First-principles data

Sn3SSe5, neutral missing Sn atom (v_Sn) (next to 6 Se) in a sheet, 27 atoms/cell by PBEsol (remark: doubtful) -> net spin moment of the cell 0.000 μB, largest spin moment on one atom 0.000 μB
CaMgTe4 in P21/c by r2SCAN -> density 4.858 g/cm³, mean distance to the nearest neighbour 2.869 Å, lattice constant a 7.352 Å, lattice constant b 7.304 Å, lattice constant c 7.319 Å, β of the conventional cell 91.35 °
Pt3PdSi4 in Pm, Au-on-Pt substitution (Au_Pt) (site 2 of 3), site fraction 1/12 by PBEsol -> lattice constant a 5.577 Å, lattice constant b 3.601 Å, lattice constant c 5.941 Å, mean distance from the doped site to its 10 nearest neighbours 2.702 Å, change in volume per atom 0.737 %
hexagonal GaN, neutral missing Ga atom (v_Ga), 36 atoms/cell by HSE06@PBE -> theoretical widest gap near the Fermi level 1.082 eV, theoretical gap between filled and empty levels 0.426 eV, net spin moment of the cell 3 μB, largest spin moment on one atom 0.236 μB; vs observed: undoped GaN (2H, P63mc): band gap = 3.39 eV (300 K)
Sn2ZnO3 in C2/m by r2SCAN -> energy of formation -1.37 eV/atom
InGaSe2, two-dimensional structure by HSE06 -> theoretical band gap 2.13 eV
InAl3C3 in P-6m2, Sn-on-Al substitution (Sn_Al) (4-fold site), x_Sn = 16.7% by r2SCAN -> lattice constant a 3.427 Å, lattice constant c 9.730 Å, mean distance from the doped site to its 4 nearest neighbours 2.160 Å, change in volume per atom 4.194 %
Hf2ZrTiO8 in P-42m, neutral missing O atom (v_O) (4-fold site), 24 atoms/cell by PBEsol -> largest shift of a host atom 0.140 Å
MgGeO2 in P21/m by PBE -> mean electronic relative permittivity 4.562, long-wavelength refractive index (mean over directions) 2.136
GeSi3 in R3m by PBEsol -> lattice constant a 3.889 Å, lattice constant c 38.06 Å
Co3FeNi2P4 in Pm by PBE -> volume 11.7 Å³/atom
PdZnAl in F-43m, (110) surface, 6.2 Å film by MACE-MPA-0 (machine-learned potential) -> surface energy 0.88 J/m2
CdI2-type TiTe2 by optB86b-vdW (remark: doubtful: it includes the strain energy of another functional's geometry) -> energy of formation -0.72 eV/atom; vs observed: formation enthalpy = -0.736 eV/atom
ZnO in F-43m, neutral missing Zn atom (v_Zn), 32 atoms/cell by PBE0 -> theoretical widest gap near the Fermi level 2.039 eV, theoretical gap between filled and empty levels 0.000 eV, largest spin moment on one atom 0.341 μB; vs observed: undoped ZnO (zinc blende, F-43m): band gap = 3.27 eV
Cd2SSe in P3m1, Ga-on-Cd substitution (Ga_Cd) (next to 1 S and 3 Se), x_Ga = 25% by PBEsol -> lattice constant a 4.276 Å, lattice constant c 13.09 Å, mean distance from the doped site to its 4 nearest neighbours 2.495 Å
CdZnO2(11-20) slab in P3m1, film thickness 3.4 Å by PBE+D3(BJ) -> ionization energy 5.87 eV